First-principles data

SiO₂(101) (α-cristobalite, 4.9 Cl nm⁻²), C atom (in CH3; bonded to 3 H, and to Si of the surface) of reacted GaMe3 (split into C2H6ClGa (with Cl from the slab, with no bond to the surface) and CH3 (on Si)), adsorbed at an areal density of 0.61/nm² by PBEsol ΔSCF on r²SCAN+rVV10 geometries (remark: not checked against measurements; other products may be lower) -> core-level C 1s binding-energy shift (relative to C bonded to 3 H and Ga in gaseous GaMe3) -0.05 eV